First-principles data

According to ωB97X-D3(BJ), gaseous Ti(NEt2) (name: (diethylamido)titanium) (remark: a ground state's spin is unsure) has a Hirshfeld charge on the Ti atom of 0.15 e, a Hirshfeld charge on the diethylamido ligand of -0.15 e, a Hirshfeld spin population on the Ti atom of 2.87 and a Hirshfeld spin population on the diethylamido ligand of 0.13. At the ωB97X-D3(BJ) level, gaseous Ti(NH2)(NMe2)2 (name: amidobis(dimethylamido)titanium) shows a Hirshfeld charge on the Ti atom of 0.46 e, a Hirshfeld charge on the amido ligand of -0.20 e, a Hirshfeld charge on each dimethylamido ligand of -0.13 e, a Hirshfeld spin population on the Ti atom of 0.99, a Hirshfeld spin population on the amido ligand of 0.00 and a Hirshfeld spin population on each dimethylamido ligand of 0.00. At the ωB97X-D3(BJ) level, gaseous TiCp2Me2 (name: bis(cyclopentadienyl)dimethyltitanium) shows a Hirshfeld charge on the Ti atom of 0.34 e, a Hirshfeld charge on each cyclopentadienyl ligand of 0.02 e and a Hirshfeld charge on each methyl ligand of -0.19 e.